Calculated properties

RPBE-D3(0) on r2SCAN+rVV10 geometries gives a single H₂S molecule on freestanding graphene with a pore formed by removing one six-carbon ring and substituting N for the 6 edge atoms (remark: r2SCAN+rVV10 missed its lab check on the few such cases measured; one such state, which may not be the lowest) an energy relative to the free gas (dissociated and chemisorbed) of -0.23 eV.